Compound	Symmetry	Method	Result	measured
orthorhombic C$_{3}$H$_{6}$MnN$_{4}$O$_{4}$	Pca2$_{1}$	r²SCAN+rVV10	energy above the convex hull 175 meV/atom; cohesive energy 4.59 eV/atom; calculated density 2.18 g/cm³	-
triclinic Y$_{2}$Cr$_{3}$O$_{12}$ (yttrium chromate(VI))	P$\bar{1}$	HSE06	calculated band gap 3.30 eV	-
tetragonal InNb	I4/mmm	r2SCAN	atomic volume 21.3 Å3/atom	-
monoclinic PbTiO$_{3}$ (lead titanate)	P2$_{1}$/m	r²SCAN+rVV10 shifted to the HSE06 gap	static index of refraction (electronic only) 2.35; ε$_{inf}$ 5.50; refractive index at 589 nm 2.44; zero-frequency electronic birefringence Δn(0) 0.198; optical anisotropy Δn (589 nm) 0.234; V$_{d}$ 19	PbTiO3 (P4mm): refractive index 2.6977 (at 589 nm), electronic permittivity 6.25